Computed values

| compound | symmetry | case | method | total energy minus that of the Pmc21 configuration in which 42% of pairs are unlike [meV/atom] |
|---|---|---|---|---|
| GaAl3N4 | No. 6 | Pm site ordering, fraction of unlike pairs = 42% | MACE-MPA-0 (machine-learned potential) | 0.703 |